ordered Mg₀.₅Zn₀.₅Se [R3̄m] was studied in DFT-PBEsol, where its lowest zone-center optical phonon frequency (negative if imaginary) equals 56.88 cm-1.
CdBeSSe [R3m] was studied in DFT-r2SCAN, where its lowest zone-center optical phonon frequency (negative if imaginary) equals 77.27 cm-1, its lattice thermal conductivity at 300 K, averaged over x, y and z equals 3.759 W/(m K), its phonon thermal conductivity perpendicular to the c-axis at 300 K equals 3.259 W/(m K) and its mean phonon thermal conductivity κ_ph at 300 K, excluding phonon-isotope scattering equals 3.845 W/(m K).
NbZr₂C [P6̄m2] was studied in DFT-HSE06, where its theoretical band gap equals 0.00 eV.
Within DFT-PBEsol, BaScZn2Ge2 [P-3m1] is found to have an average volume per atom of 21.3 A^3/atom.